[r2SCAN meta-GGA] (130)-oriented AlTa3C surface (space group Cmcm, orthorhombic): E_ads(H) from r2SCAN = -1.25 eV
[r2SCAN meta-GGA] (001)-oriented CuNbZr surface (space group P4/nmm, tetragonal): E_ads(H) from r2SCAN = -0.73 eV, OH adsorption energy (r2SCAN) = -1.381 eV, r²SCAN adsorption energy difference ΔE_H − ΔE_OH = 0.65 eV
[r2SCAN meta-GGA] Ta3Al (space group Cmcm), (001) surface, slab: large: E_ads(H) from r2SCAN = -1.20 eV
[r2SCAN meta-GGA] ZrTiZnN (space group Cmcm), (150) surface: E_ads(H) from r2SCAN = -1.00 eV, OH adsorption energy (r2SCAN) = -2.131 eV, r²SCAN adsorption energy difference ΔE_H − ΔE_OH = 1.14 eV
[r2SCAN meta-GGA] Zr6PtGa (space group Pm-3), (111) surface: E_ads(H) from r2SCAN = -1.20 eV, OH adsorption energy (r2SCAN) = -2.786 eV, r²SCAN adsorption energy difference ΔE_H − ΔE_OH = 1.58 eV
[r2SCAN meta-GGA] (001)-oriented Re2TaTi6 surface (space group I4/mmm, tetragonal), slab: large: E_ads(H) from r2SCAN = -1.088 eV
[r2SCAN meta-GGA] (111)-oriented Ni surface, slab: large: E_ads(H) from r2SCAN = -0.507 eV, CO adsorption energy (r2SCAN) = -1.76 eV, r²SCAN adsorption energy difference ΔE_H − ΔE_CO = 1.26 eV
[r2SCAN meta-GGA] (0001)-oriented PtIr surface (space group R-3m, rhombohedral): E_ads(H) from r2SCAN = -0.39 eV, OOH adsorption energy (r2SCAN) = 3.936 eV, r²SCAN adsorption energy difference ΔE_H − ΔE_OOH = -4.33 eV
[r2SCAN meta-GGA] (113)-oriented Ga2Ni9Fe surface (space group P4/mmm, tetragonal): E_ads(H) from r2SCAN = -0.80 eV, E_ads(Cl) from r2SCAN = -1.75 eV, r²SCAN adsorption energy difference ΔE_H* − ΔE_Cl* = 0.94 eV
[r2SCAN meta-GGA] NbSi (space group Cmcm), (101) surface, slab: large: E_ads(H) from r2SCAN = -0.098 eV
[r2SCAN meta-GGA] (10-11)-oriented Pd3Se2 surface (space group R32, rhombohedral): E_ads(H) from r2SCAN = 0.21 eV, OOH adsorption energy (r2SCAN) = 4.12 eV, r²SCAN adsorption energy difference ΔE_H − ΔE_OOH = -3.91 eV
[r2SCAN meta-GGA] (010)-oriented In11Ni6La5 surface (space group Cmmm, orthorhombic): E_ads(H) from r2SCAN = -0.44 eV, E_ads(S) from r2SCAN = -2.39 eV, r²SCAN adsorption energy difference ΔE_H* − ΔE_S* = 1.95 eV
[r2SCAN meta-GGA] TaCoSi (space group Pnma): E_ads(H) from r2SCAN = -1.11 eV
[r2SCAN meta-GGA] (111)-oriented cubic Laves phase Co2Nb surface: E_ads(H) from r2SCAN = -0.88 eV, OH adsorption energy (r2SCAN) = -1.535 eV, r²SCAN adsorption energy difference ΔE_H − ΔE_OH = 0.65 eV
[r2SCAN meta-GGA] (001)-oriented Pt2Rh5 surface (space group I4/mmm, tetragonal): E_ads(H) from r2SCAN = -0.554 eV, CO adsorption energy (r2SCAN) = -1.87 eV, r²SCAN adsorption energy difference ΔE_H − ΔE_CO = 1.32 eV
[r2SCAN meta-GGA] (001)-oriented Co8Pr3LaP8 surface (space group P4/mmm, tetragonal): E_ads(H) from r2SCAN = -0.61 eV